rhombohedral PdBa4O6 (space group R-3c, #167)
functional: r²SCAN
ΔH_f: -2.32 eV per atom

hexagonal NbNaO2 (space group P6_3/mmc, #194)
functional: r²SCAN
ΔH_f: -2.47 eV per atom